Computed values

formula; space group; functional; remark; mixing energy relative to Cu4Mg2SiGeS8 and Cu4Mg2SiGeSe8 in the Amm2 structure [meV/atom]
Cu4Mg2SiGeSe7S; Pm, No. 6; DFT-LDA; doubtful: it includes the strain energy of another functional's geometry; -0.308